First-principles data

DFT (r2SCAN) gives Tl2Cu2SnTe4 (Fmm2) a bulk modulus of 29 GPa.

DFT (r2SCAN) predicts that CoOs3 (P63/mmc) has a bulk modulus of 395 GPa.

DFT (PBEsol) predicts that the titanium nitride TiN has a bulk modulus of 302 GPa. In experiments on it, the bulk modulus is 318 GPa (rock-salt).

DFT (r2SCAN) gives the yttrium zirconium oxide Y2ZrO5 (No. 14) a bulk modulus of 146 GPa.

DFT (PBEsol) predicts that LuRuB2 (Pnma) has a bulk modulus of 211 GPa.

DFT (r2SCAN) gives Ta2Ni3Rh3 (Pmmm) a bulk modulus of 261 GPa.

DFT (r2SCAN) gives the titanium vanadium oxide TiV2O7 (No. 205) a bulk modulus of 68 GPa.

DFT (r2SCAN) gives the samarium gallium carbide Sm3GaC (No. 62) a bulk modulus of 75 GPa.

r2SCAN+U+rVV10 gives CuVO(SeO3)2 (No. 14) a bulk modulus of 42 GPa.

r2SCAN+rVV10 predicts that the scandium indium selenide ScIn2Se4 (No. 166) has a bulk modulus of 35 GPa.

r2SCAN+rVV10 gives Mg3TeO6 (No. 148) a bulk modulus of 141 GPa.

DFT (r2SCAN) predicts that Mg4CdTe5 (P3m1) has a bulk modulus of 38 GPa.